compound	space group	system	method	remark	γ_surf [J m-2]
rhombohedral Ba2SrZn2Ga2	R-3m, no. 166	(11-20) surface, slab thickness = 6.7 Å	HISS	doubtful: it includes the strain energy of another functional's geometry	0.62